First-principles data

SiF(CH3)2(ads) → SiFCH3(ads) + CH3(ads) on Ir(111); RPBE//rev-vdW-DF2 (remark: not checked against measurements); energy of reaction with all species adsorbed separately: -0.36 eV
reaction Al(C2H5)2(dmap)* → Al(C2H5)(dmap)* + C2H5* on Al/Ni-terminated NiAl(110), dmap: 1-dimethylamino-2-propoxide; r²SCAN+rVV10//rev-vdW-DF2 (remark: this method puts whole depositions too far uphill); energy of reaction with all species adsorbed separately: -0.05 eV
uncovered Pt(111) surface, reaction Cl* + SiMe3* → SiMe3Cl (ligand's removal by a reducing agent's fragment; following SiMe3Cl → SiMe3* + Cl*; the grafted Si is bonded to one Pt of the surface), in-plane supercell area 1.07 nm²; RPBE//r²SCAN+rVV10 (remark: not checked against measurements; its electronic state is in doubt); reaction energy ΔEr to the isolated products: -0.49 eV; reaction energy, final state = products on the surface before desorption: -0.07 eV; energy required to desorb the gaseous product: -0.42 eV
AlH2(N(CH3)3)* → AlH2* + N(CH3)3* on the W(110) surface; optB88-vdW//rev-vdW-DF2 (remark: this method puts whole depositions too far uphill); energy of reaction with all species adsorbed separately: 0.43 eV